First-principles data

[r²SCAN+rVV10] hexagonal boron nitride (P-6m2), sheet, 2 ML: orientationally averaged effective hole mass (harmonic average) = 1.467 m_e
[SCAN] Al6SbP2As3 (P31m): orientationally averaged effective hole mass (harmonic average) = 0.349 m_e
[r2SCAN] orthorhombic Sc2InGaN4 (Pmm2) (remark: doubtful): orientationally averaged effective hole mass (harmonic average) = 0.583 m_e
[r2SCAN] tetragonal CaH2GeO4 (I-42d): orientationally averaged effective hole mass (harmonic average) = 2.791 m_e